First-principles data

r²SCAN predicts that one impact of a neutral 25 eV Xe atom on pristine molybdenum (110) surface (normal incidence, aimed 0.1 Å from the topmost Mo atom, impact parameters 0.10 Å to top-layer Mo and 1.47 Å to Mo lying 2.1 Å below the top, slab temperature 0 K, at maximum force on the projectile) (remark: not checked against measurements; one trajectory, not a mean) has a system potential energy measured from that of the unperturbed target and the free projectile of 12.04 eV. PBEsol on r2SCAN geometries gives one impact of a neutral 25 eV Ar atom on (111)-oriented Si slab with each top Si atom singly terminated by H (incidence normal to the surface, impact site 0.1 Å from the uppermost Si atom, passing 0.10 Å from H sitting 1.5 Å above the top and 0.10 Å from Si sitting at the top, target at 0 K, taken at the strongest force on the projectile) (remark: not checked against measurements; one trajectory, not a mean) a system potential energy measured from that of the unperturbed target and the free projectile of 7.07 eV. PBEsol on r2SCAN geometries predicts that one impact of a neutral 25 eV Ar atom on bare MgO(100) slab (incident along the normal, aimed at a point 0.1 Å from the highest Mg atom, on a line that passes 0.10 Å from Mg at the top and 0.09 Å from O 2.1 Å below the top, slab at 0 K, at the moment of the greatest force on the projectile) (remark: not checked against measurements; one trajectory, not a mean) has a system potential energy measured from that of the unperturbed target and the free projectile of 10.79 eV. RPBE on r2SCAN geometries predicts that one impact of a neutral 15 eV Ar atom on (100)-oriented Si0.5Ge0.5 (2×1 surface reconstruction, termination of 1 Cl/dimer atom) (impinging along the normal, 0.1 Å off the middle of the widest gap between top atoms, lateral distances 1.85 Å to Ge sitting 1.2 Å below the top and 0.23 Å to Ge sitting 2.5 Å below the top, 0 K slab, when the force on the projectile peaks) (remark: not checked against measurements; one trajectory, not a mean) has a system potential energy measured from that of the unperturbed target and the free projectile of 11.82 eV. r²SCAN predicts that one impact of a neutral 25 eV He atom on rearranged form of amorphous Si3N4 with F and NH (incident along the normal, on a line that passes 1.77 Å from H 0.7 Å above the top and 1.30 Å from N at the top, slab at 0 K, at the moment of the greatest force on the projectile) (remark: not checked against measurements; one trajectory, not a mean; a learned potential made the glass) has a system potential energy measured from that of the unperturbed target and the free projectile of 13.86 eV. RPBE on r2SCAN geometries predicts that one impact of a neutral 15 eV Ar atom on reconstructed F-terminated amorphous SiO2 (incident along the normal, aimed at a point 0.1 Å from the highest atom, which is F, on a line that passes 0.10 Å from F 0.8 Å above the top and 1.02 Å from Si 0.4 Å below the top, slab at 0 K, at the moment of the greatest force on the projectile) (remark: not checked against measurements; one trajectory, not a mean; a learned potential made the glass) has a system potential energy measured from that of the unperturbed target and the free projectile of 6.67 eV. r2SCAN+rVV10 on r2SCAN geometries gives one impact of a neutral 25 eV Ar atom on m-HfO2(-111) fluorinated to 18.3 F atoms/nm² (incident at 75° from the normal, on a line that passes 0.66 Å from F 1.8 Å above the top and 1.29 Å from F 1.0 Å above the top, slab at 0 K, at the moment of the greatest force on the projectile) (remark: not checked against measurements; one trajectory, not a mean) a system potential energy measured from that of the unperturbed target and the free projectile of 5.11 eV.